Computed values

Crystal & System & Method & Remark & Absolute vacuum-level difference between the two surfaces [eV] \\
\hline
free-standing (110) slab of tetragonal (P42/nmc) HfO$_2$ with 6 cation layers & hkl in the 3.6 × 3.6 × 5.2 Å cell setting, 2 H$_2$O/26 Å² adsorbed on each face & LDA on r²SCAN+rVV10 geometries & not checked against measurements; it may have no barrier to the lower form; sensitive to the arrangement of H; only metastable & 0.00 \\